DFT results

r²SCAN+rVV10 predicts that a vacuum-separated HfO2 (112) slab containing 8 cation planes and constructed from the tetragonal structure (space group P42/nmc) (top and bottom surfaces each with 2 H2O added per 36 Å², Miller indices of the 3.6 × 3.6 × 5.2 Å cell) (remark: not checked against measurements; it may have no barrier to the lower form; sensitive to the arrangement of H; only metastable) has an absolute value of the vacuum-level discontinuity across the film of 0.00 eV and an ionization energy shift with respect to the bare film (referenced to the bulk band edge, average of both faces) of 0.24 eV.